{"compound": "fluorite calcium fluoride", "system": "diffusion of the Be_Ca-Va_Ca complex, path: the lowest for long-range travel, charge -2", "method": "r2SCAN", "remark": "not checked against measurements", "migration energy barrier [eV]": 1.70, "pressure derivative of the migration barrier, dE_m/dP [Å3]": 8.5, "minimum ∂Em/∂ε_biax over orientations, (001) plane, tensile strain positive [meV/%]": -169, "dE_m/dε for in-plane biaxial strain, (001) plane (ε > 0 in tension, max. over orientations) [meV/%]": 36, "lowest (signed) strain coefficient of the migration energy among orientations, under uniaxial tension along [110] [meV/%]": -73, "upper limit over orientations of the slope of hopping barrier versus tensile strain, uniaxial loading along [110] [meV/%]": 65}